## Ba2SrPd4Sb3 (space group P-4m2)
r2SCAN+rVV10 results
reflectance at 450 nm: 38 %
reflectance at 550 nm: 37 %
reflectance at 633 nm: 44 %
reflectance at 650 nm: 45 %

## Y6BiP2S3 (space group C2/m)
r2SCAN results
reflectance at 450 nm: 28 %
reflectance at 550 nm: 22 %
reflectance at 633 nm: 18 %
reflectance at 650 nm: 17 %

## YRhIn4Ga (space group P4/mmm)
r2SCAN results
reflectance at 450 nm: 59 %
reflectance at 550 nm: 60 %
reflectance at 633 nm: 61 %
reflectance at 650 nm: 61 %

## Tm4Ni13C4 (space group Cmmm)
r2SCAN results
reflectance at 450 nm: 48 %
reflectance at 550 nm: 52 %
reflectance at 633 nm: 54 %
reflectance at 650 nm: 54 %

## Y2IrSe (space group R-3m)
r2SCAN results
reflectance at 450 nm: 30 %
reflectance at 550 nm: 43 %
reflectance at 633 nm: 44 %
reflectance at 650 nm: 44 %

## Ni5ZnB2 (space group Immm)
r2SCAN results
reflectance at 450 nm: 50 %
reflectance at 550 nm: 52 %
reflectance at 633 nm: 61 %
reflectance at 650 nm: 61 %

## MoMnCo (space group Imma)
r2SCAN results
reflectance at 450 nm: 62 %
reflectance at 550 nm: 62 %
reflectance at 633 nm: 60 %
reflectance at 650 nm: 61 %

## La5GeBi4 (space group I4/m)
r2SCAN+rVV10 results
reflectance at 450 nm: 36 %
reflectance at 550 nm: 32 %
reflectance at 633 nm: 34 %
reflectance at 650 nm: 34 %

## Ti4AgIn (space group Cmmm)
r2SCAN results
reflectance at 450 nm: 53 %
reflectance at 550 nm: 59 %
reflectance at 633 nm: 58 %
reflectance at 650 nm: 58 %

## Mg3ZrIn4 (space group I4/mmm)
r2SCAN results
reflectance at 450 nm: 66 %
reflectance at 550 nm: 65 %
reflectance at 633 nm: 62 %
reflectance at 650 nm: 61 %

## Ta2Be3Al (space group P63/mmc)
r2SCAN results
reflectance at 450 nm: 53 %
reflectance at 550 nm: 51 %
reflectance at 633 nm: 53 %
reflectance at 650 nm: 53 %

## Pt6Ga2B (space group Fm-3m)
r2SCAN results
reflectance at 450 nm: 52 %
reflectance at 550 nm: 64 %
reflectance at 633 nm: 65 %
reflectance at 650 nm: 64 %

## Sc3Mg2Ir (space group Cmmm)
r2SCAN results
reflectance at 450 nm: 45 %
reflectance at 550 nm: 55 %
reflectance at 633 nm: 58 %
reflectance at 650 nm: 58 %

## Sr3IrIn3Ge2 (space group P-62m)
r2SCAN results
reflectance at 450 nm: 44 %
reflectance at 550 nm: 55 %
reflectance at 633 nm: 54 %
reflectance at 650 nm: 53 %

## YScPt2 (space group P21/m)
r2SCAN results
reflectance at 450 nm: 42 %
reflectance at 550 nm: 57 %
reflectance at 633 nm: 60 %
reflectance at 650 nm: 60 %

## HoRh3C (space group Pm-3m)
r2SCAN results
reflectance at 450 nm: 52 %
reflectance at 550 nm: 55 %
reflectance at 633 nm: 49 %
reflectance at 650 nm: 49 %

## Nb4GaC2As (space group P-6m2)
r2SCAN results
reflectance at 450 nm: 50 %
reflectance at 550 nm: 52 %
reflectance at 633 nm: 49 %
reflectance at 650 nm: 49 %

## CaScSb (space group I4/mmm)
r2SCAN+rVV10 results
reflectance at 450 nm: 40 %
reflectance at 550 nm: 32 %
reflectance at 633 nm: 26 %
reflectance at 650 nm: 25 %

## ZrCuSi2 (space group P4/nmm)
r2SCAN results
reflectance at 450 nm: 50 %
reflectance at 550 nm: 52 %
reflectance at 633 nm: 54 %
reflectance at 650 nm: 55 %

## Y8ZnTe4Se3 (space group R-3m)
r2SCAN+rVV10 results
reflectance at 450 nm: 23 %
reflectance at 550 nm: 27 %
reflectance at 633 nm: 35 %
reflectance at 650 nm: 37 %

## Pd5CuIn2 (space group Pbam)
r2SCAN results
reflectance at 450 nm: 56 %
reflectance at 550 nm: 65 %
reflectance at 633 nm: 68 %
reflectance at 650 nm: 68 %

## NbGe2 (space group Fddd)
r2SCAN results
reflectance at 450 nm: 51 %
reflectance at 550 nm: 55 %
reflectance at 633 nm: 56 %
reflectance at 650 nm: 56 %

## Hf2ZrPd3 (space group P4/mmm)
r2SCAN results
reflectance at 450 nm: 30 %
reflectance at 550 nm: 58 %
reflectance at 633 nm: 65 %
reflectance at 650 nm: 65 %

## Y4RuRh2 (space group I4/mmm)
r2SCAN results
reflectance at 450 nm: 47 %
reflectance at 550 nm: 44 %
reflectance at 633 nm: 48 %
reflectance at 650 nm: 50 %